[PBEsol] VTaC₂(110) surface (space group P4/mmm), 10.9 Å thick film: WF = 4.0 eV
[PBE] Pt₂AgZn (space group P4/mmm): average DOS within approximately ±0.2 eV of the Fermi level = 0.341 states/eV per atom, mean Fermi speed = 9.123 10⁵ m/s
[r²SCAN] NiAs-type aluminum arsenide, neutral native aluminum interstitial, 72-site supercell: average DOS within approximately ±0.4 eV of the Fermi level = 0.115 states/eV per atom
[PBEsol] Sr₂HfPbO₆ (space group P4/mmm): volume = 14 Å³ per atom